DFT results

| Compound | Symmetry | Functional | Result |
|---|---|---|---|
| In8Se | I4/mmm | DFT (r2SCAN) | lightness (L*) 92; a* coordinate in CIELAB color space -1; b* value 3; colour coordinate C* (CIELAB) 3 |
| Cd2OSe | Pnma | DFT (r2SCAN) | EFG tensor eigenvalue V_zz for O -1.61 ×10²¹ V/m²; (V_xx − V_yy)/V_zz at the O site 0.55; magnitude of the O quadrupole coupling constant 0.996 MHz; highest ν_NQR(O) 0.284 MHz; EFG tensor eigenvalue V_zz for Se 8.70 ×10²¹ V/m²; (V_xx − V_yy)/V_zz at the Se site 0.45 |